SiC [P6₃mc], substitutional W on the Si site at the C core of the basal 30° Shockley partial dislocation, 4H polytype, Burgers vector 1/3⟨1-100⟩, line along ⟨11-20⟩, glide plane (0001), core structure: glide set, with its core atoms paired along the line, one defect per 12.3 Å of line | r2SCAN meta-GGA (remark: this method missed its lab check in Si) | defect–dislocation binding energy at midgap EF, q = 0 at the core and q = +1 in the bulk, positive for attraction 1.77 eV | binding energy to the dislocation in charge state +2 (positive = attractive) 0.67 eV | binding energy to the dislocation in charge state +1 (positive = attractive) 1.48 eV | binding energy to the dislocation in charge state 0 (positive = attractive) 1.81 eV
Pt [Fm-3m], Ru on Pt's site at the 1/2⟨110⟩ 60° dislocation, Burgers vector 1/2⟨110⟩, line along ⟨110⟩, glide plane (111), one defect per 8.3 Å of line | RPBE on PBEsol geometries (remark: the same calculation in r2SCAN missed its lab check in other metals; only the best place tried, as it's hardly bound or is repelled) | binding energy to the dislocation (positive = attractive) 0.01 eV
Si [Fd3̄m], Co substituting for Si at an undissociated 60° dislocation, Burgers vector 1/2⟨110⟩, line along ⟨110⟩, glide plane (111), core structure: glide set, with a 5/7 ring and its core atoms paired along the line, one defect per 15.4 Å of line | HSE06 on r²SCAN geometries (remark: the same calculation in r2SCAN missed its lab check) | defect–dislocation binding energy at midgap EF, q = 0 at the core and q = -1 in the bulk, positive for attraction 1.84 eV | binding energy to the dislocation in charge state 0 (positive = attractive) 1.91 eV
GaP [F4̄3m], substitutional As on the Ga site at the P-core 30° Shockley partial, Burgers vector 1/6⟨112⟩, line along ⟨110⟩, glide plane (111), core structure: glide set, with its core atoms paired along the line, one defect per 15.4 Å of line | r2SCAN meta-GGA (remark: this method missed its lab check in Si) | defect–dislocation binding energy at midgap EF, q = 0 at the core and q = +1 in the bulk, positive for attraction 1.27 eV | binding energy to the dislocation in charge state 0 (positive = attractive) 1.21 eV